SCAN predicts that a neutral Co-on-Ge antisite in Heusler FeCo2Ge [Fm-3m] (32-atom cell, from the pure elements) (remark: doubtful: it includes the strain energy of another functional's geometry) has a defect formation enthalpy ΔHf of 1.00 eV. vdW-DF2 predicts that a neutral vacancy on the H sublattice in a sheet of Si3H (32-atom cell, H-rich) (remark: doubtful: it includes the strain energy of another functional's geometry) has a defect formation enthalpy ΔHf of 1.21 eV. PBEsol predicts that a neutral Si vacancy (site 1 of 2) in SnSi3O8 [Immm] (48-atom cell, from the pure elements) (remark: doubtful) has a defect formation enthalpy ΔHf of 12.94 eV. PBE gives a neutral Sn-on-Se antisite (next to 1 Pt and 2 Sn) in a sheet of Sn2ZrPtS4Se4 (36-atom cell, from the pure elements) (remark: doubtful: it includes the strain energy of another functional's geometry) a defect formation enthalpy ΔHf of 0.94 eV. SevenNet-l3i5+D3(BJ) (machine-learned potential) predicts that neutral antisite S on the Se sublattice (site 2 of 3) in In2SeS [#8] (36-atom cell, from the pure elements) has a defect formation enthalpy ΔHf of -0.26 eV. PBE gives a neutral vacancy on the Hf sublattice (site 1 of 2) in Nb2TaHf3C6 [#164] (36-atom cell, from the pure elements) a defect formation enthalpy ΔHf of 6.41 eV. r2SCAN+rVV10 predicts that a neutral H interstitial defect in CuAl [#123] (32-atom cell, Al-rich) has a defect formation enthalpy ΔHf of 1.18 eV. r2SCAN gives a neutral vacancy on the Sn sublattice (site 2 of 2) in Sn2Cu3Ag3 [#25] (under -0.75% of biaxial strain in the (100) plane (on the ordered crystal's own axes), 32-atom cell, from the pure elements) (remark: doubtful: it includes the strain energy of another functional's geometry) a defect formation enthalpy ΔHf of 0.59 eV. PET-OMat-S (machine-learned potential) predicts that a neutral Br interstitial in Bi4O4Cl3Br [#38] (24-atom cell, from the pure elements) has a defect formation enthalpy ΔHf of 1.61 eV. PBE+D3(BJ) gives a neutral vacancy on the Ta sublattice in TaSSe [#186] (24-atom cell, from the pure elements) a defect formation enthalpy ΔHf of 4.62 eV. PET-OMAD-S (machine-learned potential) predicts that neutral antisite Se on the Te sublattice (site 1 of 3) in Ge2SeTe [#8] (36-atom cell, from the pure elements) has a defect formation enthalpy ΔHf of -0.29 eV. r2SCAN+D3(BJ)-ATM gives a neutral vacancy on the S sublattice (site 3 of 3) in Pt2SnS6 [#164] (36-atom cell, from the pure elements) (remark: doubtful: it relaxed to a cell whose proportions differ from the given one's by over 8%) a defect formation enthalpy ΔHf of 2.32 eV. PET-OMat-S (machine-learned potential) predicts that a neutral S interstitial in Hg3Cd3SSe5 [#156] (36-atom cell, from the pure elements) has a defect formation enthalpy ΔHf of 1.24 eV. PBE gives a neutral Cu interstitial defect in AlIn5N2Sb4 [#6] (24-atom cell, from the pure elements) a defect formation enthalpy ΔHf of 0.57 eV. PBEsol predicts that a neutral Cu-on-Al antisite in 2H-CuAlO2 [P63/mmc] (32-atom cell, from the pure elements) has a defect formation enthalpy ΔHf of 6.53 eV. PBE gives a neutral Mo vacancy in WMo2Si6 [C222] (36-atom cell, from the pure elements) (remark: doubtful: it includes the strain energy of another functional's geometry) a defect formation enthalpy ΔHf of 2.74 eV. PBE predicts that a neutral vacancy on the O sublattice (site 4 of 5) in Y2GeSiO7 [#8] (33-atom cell, from the pure elements) (remark: doubtful: it includes the strain energy of another functional's geometry) has a defect formation enthalpy ΔHf of 3.56 eV. vdW-DF-cx gives a neutral vacancy on the Si sublattice (site 1 of 3) in Sn2CSi5 [#35] (32-atom cell, from the pure elements) (remark: doubtful: it includes the strain energy of another functional's geometry) a defect formation enthalpy ΔHf of 0.56 eV. PBE predicts that a neutral vacancy on the O sublattice (site 3 of 6) in Nb2TaK3O9 [#99] (30-atom cell, from the pure elements) has a defect formation enthalpy ΔHf of 5.59 eV. PBEsol gives a neutral vacancy on the Ni sublattice in NiCoSi4 [#166] (24-atom cell, from the pure elements) a defect formation enthalpy ΔHf of 2.84 eV. r2SCAN gives a neutral Ag vacancy in AgReO4 [I41/a] (24-atom cell, from the pure elements) a defect formation enthalpy ΔHf of 1.89 eV. rSCAN gives a neutral Cd interstitial in Cd4SSe2Te [#6] (under -1% of biaxial strain in the (001) plane (on the ordered crystal's own axes), 32-atom cell, from the pure elements) (remark: doubtful: it includes the strain energy of another functional's geometry) a defect formation enthalpy ΔHf of 2.03 eV. SevenNet-l3i5+D3(BJ) (machine-learned potential) predicts that a neutral Al interstitial in AlGaS3 [#12] (30-atom cell, from the pure elements) has a defect formation enthalpy ΔHf of 0.89 eV. BLYP predicts that a neutral K vacancy in alpha-KHF2 [I4/mcm] (32-atom cell, from the pure elements) has a defect formation enthalpy ΔHf of 6.92 eV. PBEsol gives a neutral vacancy on the Cs sublattice in KCsH2F4 [#97] (under -1.5% of biaxial strain in the (001) plane, 32-atom cell, from the pure elements) a defect formation enthalpy ΔHf of 6.47 eV. r2SCAN predicts that a neutral vacancy on the Ga sublattice (site 2 of 3) in Ga3InS4 [#156] (32-atom cell, from the pure elements) (remark: doubtful: it includes the strain energy of another functional's geometry) has a defect formation enthalpy ΔHf of 3.56 eV. r2SCAN predicts that a neutral vacancy on the Zr sublattice in Zr3SiO8 [#215] (48-atom cell, from the pure elements) has a defect formation enthalpy ΔHf of 16.68 eV. PBE gives a neutral Hf interstitial in ZrHf3O8 [#121] (24-atom cell, from the pure elements) (remark: doubtful: it includes the strain energy of another functional's geometry) a defect formation enthalpy ΔHf of 5.00 eV. r2SCAN predicts that a neutral Ti vacancy (site 1 of 2) in NbTi3O8 [Cmmm] (24-atom cell, from the pure elements) has a defect formation enthalpy ΔHf of 10.58 eV. rVV10 gives a neutral vacancy on the Si sublattice (site 1 of 9) in GeSi3 [#6] (24-atom cell, Si-rich) (remark: doubtful: it includes the strain energy of another functional's geometry) a defect formation enthalpy ΔHf of 2.74 eV. PBE gives neutral antisite Sn on the Si sublattice (site 4 of 4) in Si4GeSn3 [#160] (32-atom cell, from the pure elements) a defect formation enthalpy ΔHf of 0.12 eV. PBE predicts that a neutral vacancy on the Zn sublattice (next to 4 Se) in Zn2SeTe [#156] (32-atom cell, from the pure elements) has a defect formation enthalpy ΔHf of 2.66 eV.